compound	case	functional	maximum Hirshfeld α − β electron population of any one Me ligand	Hirshfeld spin population of the OH ligand
gaseous LaMe2(OH)⁺	doublet, cation of: hydroxodimethyllanthanum	ωB97X-D3(BJ)	0.86	0.00